Formula & Symmetry & Theory & Shortest interatomic contact [Å] \\
\hline
clinopyroxene magnesium metagermanate & C2/c & DFT-PBE & 1.728 \\
monoclinic Ni1 Pd1 Te4 & C2/m & DFT-PBE & 2.593 \\
monoclinic Ca1 H4 Mg1 & P2$_{1}$/m & DFT-PBE & 1.908 \\
monoclinic Hf1 N2 Ti1 & C2/m & DFT-PBEsol & 2.135 \\
monoclinic As5 Ga3 In2 & C2 & DFT-PBEsol & 2.463 \\
monoclinic Bi3 Sb1 Se2 Te4 & Cm & DFT-PBEsol & 2.857 \\
monoclinic C1 Ge1 Si2 & Cm & DFT-PBEsol & 1.904 \\
monoclinic Al4 Mo1 Ti1 & C2/m & DFT-PBEsol & 2.615 \\
monoclinic Ni4 Ti1 W1 & C2/m & DFT-PBE & 2.551 \\
monoclinic gallium orthoniobate & C2/m & DFT-PBEsol & 1.798 \\
monoclinic Ge1 Mn2 Si1 & P2$_{1}$ & DFT-PBE & 2.298 \\
Ir2Al9 & P21/c & DFT-PBE & 2.470 \\
monoclinic As3 Ga4 P1 & Cm & DFT-PBE & 2.393 \\
monoclinic Cd1 Mg1 O4 Zn2 & Cm & DFT-PBEsol & 1.958 \\
Ru5Rh & C2/m & DFT-PBEsol & 2.610 \\
monoclinic GST225 & Cm & DFT (r2SCAN) & 2.736 \\
monoclinic As1 Li1 Se2 & C2/m & DFT-PBEsol & 2.348 \\
monoclinic Al2 Ga1 In2 P5 & Cm & DFT-PBE & 2.378 \\
monoclinic As1 In3 N1 P1 & Cm & DFT (r2SCAN) & 2.175 \\
monoclinic zirconium oxide & - & DFT-PBE & 2.057 \\
HfNbO4 & P21/c & DFT-PBE & 2.048 \\
Ga2AsP & Cm & DFT-PBEsol & 2.344 \\
monoclinic Ta1 W6 & C2/m & DFT-PBEsol & 2.722 \\
ZrTiSiGe & P21/m & DFT-PBEsol & 2.490 \\